compound	space group	system	method	3rd-order/2nd-order force ratio in percent for thermal displacements with classical statistics	% of heat-carrying phonon scattering from 4ph processes	wave-like tunneling share of κL in percent
N4 Sr4 Zr1	P-1, no. 2	at T = 300 K	r²SCAN	15	8	13